First-principles data

Within r2SCAN+rVV10, Sb2TeY3 (space group P-3m1) is found to have a formation energy of -1.50 eV/atom.
FeSiTi (space group Amm2) was studied in r²SCAN, where its colour CIELAB (L*) equals 78, its colour CIELAB (a*) equals 0.00, its colour CIELAB (b*) equals 2 and its colour CIELAB (C*) equals 2.
Within HSE06, Cr2LiN4Na (space group I-4) is found to have a theoretical band gap of 0.07 eV.
Al2BaN4O4Si3 (space group Cmc21) was studied in r²SCAN, where its electron mass (along b) equals 0.56 m_e, its electron mass (along c) equals 0.61 m_e and its electron mass (along a) equals 0.66 m_e.
Within r2SCAN+rVV10 shifted to the HSE06 gap, La3Rb3S8U (space group R-3m) is found to have a refractive index at long wavelengths of 2.01, an electronic permittivity of 4.03, a refractive index at 589 nm of 2.08, a birefringence at long wavelengths of 0.150, a birefringence at 589 nm of 0.188 and an onset of direct absorption at 1 per μm of 2.66 eV.
AgOSSb (space group Pbcm) was studied in r²SCAN, where its volume equals 19.0 Å³/atom.
Within r2SCAN shifted to the HSE06 gap, GaInLi2O4 (space group P2/m) is found to have a refractive index at long wavelengths of 1.87, an electronic permittivity of 3.50, a refractive index at 589 nm of 1.90, a birefringence at long wavelengths of 0.068, a birefringence at 589 nm of 0.072 and a Abbe number of 42.
Fr2O7SrTa2 (space group I4/mmm) was studied in r2SCAN shifted to the HSE06 gap, where its onset of direct absorption at 1 per μm equals 4.69 eV, its theoretical onset above band gap equals 1.13 eV, its onset of direct absorption at 10 per μm equals 5.29 eV, its direct absorption at 589 nm equals 0.00 per μm and its efficiency of an ideal solar cell 0.5 μm thick by direct absorption equals 0.0 %.